First-principles data

formula & symmetry & system & functional & remark & heat of formation [eV per atom] \\
\hline
LaTe3 & Cmcm & sheet, 1 layer & PBE+D3 & doubtful: it includes the strain energy of another functional's geometry & -1.00 \\
TaNbW2S2O6 & Cm & - & PBE & - & -1.72 \\
scheelite ZrGeO4 & - & - & PBEsol & doubtful & -2.69 \\
ordered Ga0.4Al0.6P & Cm & - & MACE-MPA-0 (machine-learned potential) & - & -0.55 \\
ordered Si0.375Ge0.625 & P-43m & - & PBE & - & 0.03 \\
Sb4SeSTe4 & - & sheet & PBEsol & - & -0.12 \\
LaYScAlO6 & I-4 & - & SevenNet-l3i5 (machine-learned potential) & - & -3.34 \\
Ge3As4 & P31c & - & SevenNet-l3i5 (machine-learned potential) & - & 0.08 \\
Cu2Al3 & P-3m1 & - & LDA & doubtful: it includes the strain energy of another functional's geometry & -0.19 \\
Mg3SSe2 & I-4m2 & - & SevenNet-l3i5+D3(BJ) (machine-learned potential) & - & -1.31 \\
Sn3Ge4SiC2 & Cm & - & PBE & - & 0.46 \\
In2SeS & P-3m1 & - & PBEsol+D3 & doubtful: it includes the strain energy of another functional's geometry & -0.58 \\
BaSr4Ta2Nb2O15 & P3m1 & - & vdW-DF & doubtful: it includes the strain energy of another functional's geometry & -3.25 \\
Ta4MoWC2N4 & Cm & - & LDA & doubtful: it includes the strain energy of another functional's geometry & -0.90 \\
GaSc3O6 & R3 & - & r2SCAN & doubtful: it includes the strain energy of another functional's geometry & -3.37 \\
Co3Pt2Ni2 & I4/mmm & - & r2SCAN & doubtful: it includes the strain energy of another functional's geometry & -0.05 \\
LiAg3 & I4/mmm & - & LDA & - & -0.15 \\
In2Al8P5Sb2As3 & Cm & - & PBEsol & - & -0.35 \\
TiCrN2 & P4/mmm & - & PBEsol & - & -1.26 \\
Sr2OsH6 & Fm-3m & - & PBE & - & -0.57 \\
NiSO & R3m & - & rev-vdW-DF2 & - & -0.49 \\
LiSbSeS & Cc & - & PBEsol & - & -0.69 \\
Ta3Al3C5 & Cm & - & MACE-MPA-0 (machine-learned potential) & - & -0.17 \\
FeCoB2 & Pmc21 & - & MACE-MPA-0 (machine-learned potential) & - & -0.37 \\